Rb2KAuO [P4/mmm] by MACE-MPA-0 (machine-learned potential) (remark: doubtful: the cell and its end members may not have kept one structure) => formation energy referenced to the Pm-3m phases of K3AuO and Rb3AuO 2.865 meV/atom
RbK2AuO [P4/mmm] by GGA-PBE (remark: doubtful: it includes the strain energy of another functional's geometry) => formation energy referenced to the Pm-3m phases of K3AuO and Rb3AuO 2.084 meV/atom